Simulation summary

Formula, Symmetry, Method, FM stabilisation energy against the most favourable competing order [meV per magnetic atom]
YMnGe, "P4/nmm, tetragonal", r²SCAN, -115
Ba3Mn2Fe2O8, "P1, triclinic", r²SCAN, -296
BaSr2Mn3O9, "P4/mmm, tetragonal", r2SCAN+U, -37
Mn5P2Se2, "Pccm, orthorhombic", r²SCAN, -499